Calculated properties

rev-vdW-DF2//r²SCAN+rVV10 run on α-cristobalite SiO2(101) slab with 4.9 single Si–OH groups per square nanometer of surface, reaction Ga-O-H* + SiMe3(NMe2) → Ga-O-SiMe3* + HNMe2 (next cycle's ligand exchange; following O-H* + GaMe3 → O-GaMe2* + CH4 and then O-GaMe2* + H2O → O-GaMe(OH)* + CH4 and then O-GaMe(OH)* + H2O → O-Ga(OH)2* + CH4; the grafted Ga is bonded to one O and one OH of the surface), periodic cell with a 1.63 nm² cross section (remark: not checked against measurements; includes a rearrangement of the surface; the starting surface has a lower form) finished: reactant adsorption energy (negative if bound) = -1.33 eV